Computed values

PET-OMat-S (machine-learned potential) gives a (100)-oriented surface of SnGe4Si (space group I-4m2) (8.2 Å film, hydrogen-capped) an E_surf with the bulk solid and H2 molecules as reference states of 0.222 J/m².
TASK gives In6GaN7 (space group R-3) a calculated widest band gap in the vicinity of the Fermi level of 1.031 eV and a calculated ε(lowest unoccupied) − ε(highest occupied) of 1.031 eV.
LDA gives Ba2InGaBi2 (space group Pm) a calculated band gap of 0.4 eV.
PET-OMAD-S (machine-learned potential) predicts that MgRh3B (space group Pm-3m) has a formation enthalpy of -0.4 eV atom⁻¹.